Computed values

crystal & system & theory & remark & stable defect charge at E$_{F}$ − E$_{V}$ = 0, with E$_{V}$ that of a-InGaZn$_{4}$O$_{7}$ [e] & equilibrium charge state at E$_{F}$ = E$_{C}$ in a-InGaZn$_{4}$O$_{7}$ [e] \\
\hline
Zn vacancy near the interface of amorphous Al$_{2}$O$_{3}$ on amorphous InGaZn$_{4}$O$_{7}$ & distance from interface 1 into the amorphous InGaZn$_{4}$O$_{7}$: 2.4 Å & DFT-HSE06 & one site in one model; shallow levels aren't counted; includes a wider rearrangement of the stack & 0.00 & -2 \\